First-principles data

[GGA-PBEsol] SnMg2GeO6 (#146), bismuth replacing tin (BiSn), on 1 of 4 sublattice sites: net μ_spin per cell = 0.932 Bohr magnetons, maximum local spin moment = 0.170 Bohr magnetons
[HSE] Mn2NF (#166), chlorine replacing fluorine (ClF), on 1 of 7 sublattice sites (remark: not the ground state): net μ_spin per cell = 59.77 Bohr magnetons, maximum local spin moment = 4.108 Bohr magnetons